{"formula": "iron monoantimonide (FeSb)", "sg": "P6_3/mmc, No. 194", "case": "spins alternating (10-10) planes", "xc": "r²SCAN", "remark": "doubtful: it includes the strain energy of another functional's geometry", "energy relative to the ferromagnetic start [meV per Fe atom]": -131.5}
{"formula": "Ga2AlPAs2", "sg": "I-4m2, No. 119", "xc": "GGA-PBEsol", "volume [Å³/atom]": 22}
{"formula": "Sr2CuO2I2", "sg": "I4/mmm", "case": "-2.4% uniaxial strain along [110]", "xc": "PBE+D3(BJ)", "volume [Å³/atom]": 23}
{"formula": "cadmium silicon diarsenide (CdSiAs2)", "sg": "Aem2, No. 39", "xc": "LDA", "calculated band gap [eV]": 0.0, "observed": "CdSiAs2 (chalcopyrite, I-42d): band gap = 1.55 eV (at Γ)"}
{"formula": "germanium(II) selenide (GeSe)", "case": "2D form", "xc": "LDA", "remark": "without LO-TO splitting", "highest zone-center phonon frequency [cm-1]": 291}
{"formula": "Cu2Cd3P10", "sg": "R3m, No. 160", "case": "+1% uniaxial strain along [1-100]", "xc": "PET-OMat-S (machine-learned potential)", "energy relative to the unstrained cell [meV/atom]": 0.735, "uniaxial stress, positive in tension [GPa]": 1.154}
{"formula": "Sr2NiVO6", "sg": "P4/mmm", "xc": "GGA-PBEsol", "formation energy [eV/atom]": -2.4}
{"formula": "AlB2-type titanium diboride", "sg": "P6/mmm, No. 191", "case": "-2% biaxial strain in the (11-20) plane", "xc": "RPBE", "density of states within about 0.2 eV of the Fermi level [states/eV per atom]": 0.123, "energy relative to the unstrained cell [meV/atom]": 13.96, "mean in-plane stress, positive in tension [GPa]": -13.29}
{"formula": "PtPdNi2", "sg": "Cm", "case": "spins alternating (100) planes", "xc": "LAK", "remark": "doubtful: it includes the strain energy of another functional's geometry", "energy relative to the ferromagnetic start [meV per Ni atom]": 178.8}
{"formula": "PbCrO3", "sg": "Pm-3m", "case": "on the lattice of PbVO3", "xc": "optB88-vdW", "density of states within about 0.2 eV of the Fermi level [states/eV per atom]": 0.616, "spin polarisation near the Fermi level [%]": 99.98, "largest spin moment on one atom [μB]": 1.977, "observed": "unstrained PbCrO3 (cubic perovskite, Pm-3m): ordered moment = 2.1 μB (for Cr)"}
{"formula": "molybdenum (Mo)", "xc": "r²SCAN", "density of states within about 0.2 eV of the Fermi level [states/eV per atom]": 0.562, "mean Fermi velocity [10⁵ m/s]": 8.285, "energy relative to the fcc structure [meV/atom]": -478.6}
{"formula": "ordered Ge0.3Si0.7", "sg": "Cm, No. 8", "xc": "GGA-PBE", "remark": "doubtful", "mean electron effective mass [m_e]": 0.26}